Simulation summary

film of InN(11-20) (P6₃mc) on Sr₂In₂O₅(100) (Ima2)
functional: r2SCAN+rVV10 with HSE06 band edges
VBO (InN − Sr₂In₂O₅): -0.82 eV
CBO (InN − Sr₂In₂O₅): -2.43 eV